Computed values

formula & space group & case & functional & remark & result \\
\hline
Ta$_{3}$CN$_{2}$ & Ama2 & (0 1 0) slab, 13.5 Å thick film & PBEsol & - & average DOS within approximately ±0.2 eV of the Fermi level 0.370 states/eV per atom \\
Ag$_{2}$NiSn & Pmn2$_{1}$ & (1 0 0) slab, 4.6 Å thick film & r2SCAN & doubtful & average DOS within approximately ±0.2 eV of the Fermi level 0.608 states/eV per atom \\
Cu & Fm-3m & (110) surface, 11.3 Å film & PBEsol & - & average DOS within approximately ±0.2 eV of the Fermi level 0.288 states/eV per atom \\
NbW$_{4}$ & I4/mmm & - & r2SCAN & - & average DOS within approximately ±0.2 eV of the Fermi level 0.316 states/eV per atom \\
α-titanium & P6$_{3}$/mmc & - & PBEsol & - & average DOS within approximately ±0.2 eV of the Fermi level 1.085 states/eV per atom; average Fermi velocity 2.742 10⁵ m/s \\
FeMoSi$_{2}$ & P2$_{1}$ & (0 0 1) slab, 14.0 Å thick film & PBE & - & average DOS within approximately ±0.2 eV of the Fermi level 0.841 states/eV per atom; spin polarization around the Fermi energy -12.86 %; largest single-site spin moment (m$_{max}$) 1.531 Bohr magnetons \\
IrCoCdSi & P4mm & (110) surface, 8.0 Å film & LDA & - & average DOS within approximately ±0.2 eV of the Fermi level 0.830 states/eV per atom; spin polarization around the Fermi energy -27.28 %; largest single-site spin moment (m$_{max}$) 0.550 Bohr magnetons \\
Ni$_{2}$Ge (dinickel germanide) & P6$_{3}$/mmc & (10-10) slab, 3.4 Å thick film & LDA & doubtful & average DOS within approximately ±0.2 eV of the Fermi level 0.602 states/eV per atom \\
Mo$_{2}$CoS$_{4}$ & C2/m & (1 0 0) slab, 11.0 Å thick film & PBE & - & average DOS within approximately ±0.2 eV of the Fermi level 0.574 states/eV per atom \\
FeCrSi$_{2}$ & P2$_{1}$ & (0 0 1) slab, 4.5 Å thick film & PBEsol & - & average DOS within approximately ±0.2 eV of the Fermi level 1.015 states/eV per atom; spin polarization around the Fermi energy 11.96 %; largest single-site spin moment (m$_{max}$) 1.423 Bohr magnetons \\
AuAl & - & (001)-cut slab, thickness ≈ 12 Å & PBEsol & - & average DOS within approximately ±0.2 eV of the Fermi level 0.331 states/eV per atom \\
anti-NiAs-type niobium nitride & - & (10-10) slab, 10.3 Å thick film & PBE & - & average DOS within approximately ±0.2 eV of the Fermi level 0.500 states/eV per atom \\
MoCrO4 & Cmmm & (100) surface, 9.7 Å film & PBE & not the ground state & average DOS within approximately ±0.2 eV of the Fermi level 0.476 states/eV per atom; spin polarization around the Fermi energy 69.47 %; largest single-site spin moment (m$_{max}$) 2.743 Bohr magnetons \\
211 MAX phase Nb$_{2}$AlC & - & (10-10) slab, 8.1 Å thick film & r2SCAN & - & average DOS within approximately ±0.2 eV of the Fermi level 0.607 states/eV per atom \\
LiFe$_{2}$ZnAs$_{2}$ & Pmma & (1 1 0) slab, 7.7 Å thick film & PBEsol & doubtful & average DOS within approximately ±0.2 eV of the Fermi level 0.774 states/eV per atom \\
alpha-titanium(III) oxide & - & (0001) slab, 9.3 Å thick film & revPBE & - & average DOS within approximately ±0.2 eV of the Fermi level 1.053 states/eV per atom \\
Nb (niobium) & Im-3m & (0 0 1) slab, 11.4 Å thick film & WC & - & average DOS within approximately ±0.2 eV of the Fermi level 1.202 states/eV per atom \\
α-zirconium & - & - & PBE & - & average DOS within approximately ±0.2 eV of the Fermi level 0.998 states/eV per atom \\
Ni$_{2}$AsI & P-6m2 & (11-20) slab, 7.5 Å thick film & LDA & - & average DOS within approximately ±0.2 eV of the Fermi level 0.544 states/eV per atom \\
PdAuSn$_{2}$ & P-3m1 & (10-10) slab, 14.6 Å thick film & r2SCAN & doubtful: the k-mesh, or the interpolation on it, may be too coarse & average DOS within approximately ±0.2 eV of the Fermi level 0.423 states/eV per atom \\
HfSi (hafnium monosilicide) & - & (100)-cut slab, thickness ≈ 14 Å & WC & - & average DOS within approximately ±0.2 eV of the Fermi level 0.479 states/eV per atom \\
CuAuTe & Cmcm & (0 1 0) slab, 4.4 Å thick film & PBEsol & - & average DOS within approximately ±0.2 eV of the Fermi level 0.326 states/eV per atom \\
CuO (cupric oxide) & - & (101)-cut slab, around 10 angstroms thick, outermost oxygen swapped out for selenium & PBEsol & - & average DOS within approximately ±0.2 eV of the Fermi level 0.497 states/eV per atom \\
Ta$_{2}$NbC$_{3}$ & P-3m1 & - & PBEsol & - & average DOS within approximately ±0.2 eV of the Fermi level 0.313 states/eV per atom \\